the 180° domain wall on (11-20) in wurtzite CdS, the armchair inversion boundary, at -3% biaxial strain across the polar axis / r2SCAN+rVV10 / mean bond length of Cd (inside a domain): 2.510 Å / mean bond length of Cd (at the wall): 2.508 Å / mean bond length of Cd (at the moving wall's transition state): 2.499 Å
interstitial O in a non-crystalline In-Ga-Zn mixed oxide (In:Ga:Zn = 1:3:6 by moles of metal), at a site where it rests at charge 0 as a peroxide ion, with O bonded to Ga at 1.95 Å, Zn at 2.00 Å, Zn at 2.23 Å, and O bonded to In at 2.31 Å, In at 2.36 Å / HSE06 (relaxed in HSE06) (remark: a learned potential made the glass; not checked against measurements, and a related check on crystals missed; one site in one model; includes a lasting rearrangement of the glass) / effective correlation energy U: -0.77 eV
pristine anatase TiO₂(101), ordered monolayer of the sulfonic acid C4H10O3S (R-SO3H → RSO3* + H*, R = butyl, H* on a surface anion), 2.58 molecules per nm², 1 per cell / optB88-vdW on rev-vdW-DF2 geometries (remark: not checked against measurements) / reaction energy per molecule (from the uncoated surface and the gas, negative if favourable): -2.34 eV
low-density a-InGaZnO₄ model with ρ = 5.24 g·cm⁻³, O atom (neighbours Ga at 1.86 Å (which has 3 O), Ga at 1.88 Å (4 O), In at 2.24 Å (6 O); 3.08 Å from the defect) at an O vacancy (charge +1; the missing O was bonded to 1 Ga and 2 Zn; nearest metals Ga at 1.9 Å, Zn at 2.3 Å, Zn at 2.3 Å, Zn at 3.1 Å and In at 3.7 Å) / LAK on r2SCAN geometries (remark: not checked against measurements; a learned potential made the glass; this form is never the stable one in HSE06) / isotropic ¹⁷O hyperfine coupling: -86.0 MHz / principal ¹⁷O hyperfine value (smallest in size): -77.0 MHz / principal ¹⁷O hyperfine value (middle in size): -77.0 MHz / principal ¹⁷O hyperfine value (largest in size): -103 MHz
NO on free-standing monolayer MoS₂ with 1/16 of the top-layer S atoms removed, coverage 0.72 per nm², intact / HSE06-D3//r2SCAN+rVV10 (remark: not checked against measurements) / adsorption energy (negative if bound): -2.51 eV
CHC(O)CHCCHC* → CCHCCHCO* + CH* on Ru(0001) / rev-vdW-DF2 (remark: this method missed its lab check) / activation barrier from the adsorbed reactant: 0.28 eV
*MoOF₂ → *MoF₂ + *O over Mo(110) / RPBE//rev-vdW-DF2 (remark: the saddle has no imaginary mode on a rigid slab; the barrier may be too low, as DFT didn't follow the whole path) / activation barrier from the adsorbed reactant: 0.23 eV
amorphous In-Ga oxide (In:Ga = 2:1), In atom (bonded to 6 O; 2.38 Å from the defect) at an O vacancy holding two H (charge +2; as one H on metal and a hydroxyl; the missing O was bonded to 4 In; nearest metals In at 2.1 Å, In at 2.2 Å, In at 2.3 Å, In at 2.6 Å and In at 3.6 Å) / r²SCAN (remark: such values missed their lab check, which had only other elements; a learned potential made the glass; the sign means little, as η is near 1) / quadrupole coupling C_Q of ¹¹⁵In: -127 MHz / field-gradient asymmetry η: 0.93